Computed values

Calculations on a C vacancy (VC) in 3C-silicon carbide (F-43m) (3C polytype, charge +1, spin 1/2, about Cs symmetry, nucleus: C with 4 Si at 1.86 to 1.89 Å, 1.86 Å from the atom with the most spin, mean of 4 alike) with PBEsol on HSE06 geometries (remark: not a gapped ground state in this method) yield an A_iso(¹³C) of 8.82 MHz, a dipolar ¹³C hyperfine coupling constant T (A∥ = a_iso + 2T) of 1.30 MHz and a net spin within the atom's Voronoi cell of 0.015 electrons.
With HSE06, we obtain for Ti on a lattice site (TiC) in cubic diamond (carbon) (charge -1, spin 1/2, about D2d symmetry, nucleus: C with 4 C at 1.52 to 1.54 Å, 5.06 Å from the atom with the most spin, mean of 8 alike) an A_iso(¹³C) of 1.93 MHz, a dipolar ¹³C hyperfine coupling constant T (A∥ = a_iso + 2T) of 0.09 MHz and a net spin within the atom's Voronoi cell of 0.001 electrons.